Calculations on TiBr4 adsorbed on a full inhibitor layer of (dimethylamino)trimethylsilane (bound by SiMe3(NMe2) + H* → SiC3H9* + C2H7N; 0.7 per nm²) on methylated amorphous SiO2 (a model of SiOCH), with 2.8 Si-CH3 and 1.4 OH per nm² (1.45 nm² cell, gas at 10 Pa) with transition-state theory on ωB97M-V//r2SCAN+rVV10 (remark: not checked against measurements; one patch of a glass that a learned potential made; the slab may have a lower form; with estimated vibrations) yield a log10(equilibrium coverage) of the molecularly adsorbed species at 400 °C, as a fraction of sites and with reactions neglected of -9.6.

Calculations on (cyclopentadienyl)tris(dimethylamido)hafnium adsorbed on a full inhibitor layer of bis(dimethylamino)dimethylsilane (bound by SiMe2(NMe2)2 → SiC4H12N* + C2H6N*; 1.3 per nm²), less one molecule per cell, on bare W(110) slab (in-plane cell area 1.48 nm², pressure of the gas 10 Pa) with transition-state theory on optB88-vdW//r2SCAN+rVV10 (remark: not checked against measurements; with estimated vibrations) yield a log10(equilibrium coverage) of the molecularly adsorbed species at 250 °C, as a fraction of sites and with reactions neglected of -2.0.